{"formula": "AsPS3", "sg": "C2/m", "xc": "HSE06@PBE", "theoretical band gap Eg [eV]": 1.09}